According to r2SCAN+rVV10, LaOS (#64) has a median energy of the optical transitions of 7.266 eV.